Formula	Space group	Functional	Modulus of rigidity [GPa]	Tensile modulus [GPa]
YCuO2	P2/c	DFT (r2SCAN)	47	125
VIrB	Pnma, #62	DFT-PBEsol	125	330
SnTaS$_{3}$	Pnma, #62	DFT (r2SCAN)	18	43
AcNiGe$_{2}$Si	I4mm, #107	DFT (r2SCAN)	58	146